Simulation summary

| crystal | case | functional | initial-state Bader charge of C (no core hole) [e] | net Bader charge of the core-ionized carbon atom, core-hole charge included [e] | adsorbate's uptake of Bader electrons in response to core ionisation (overstates the charge transfer) | difference between the highest and lowest initial-state C 1s shifts of like atoms [eV] |
|---|---|---|---|---|---|---|
| hydroxylated α-Al₂O₃(0001) (15.3 bridging OH/nm²) | C atom (in a molecule with no bond to the surface; bonded to 3 H and N; one of 10 alike) of intact adsorbed Ta(NMe2)5, surface coverage 0.73 nm⁻² | r2SCAN on r2SCAN+rVV10 geometries | 0.41 | -0.74 | 0.05 | 0.51 |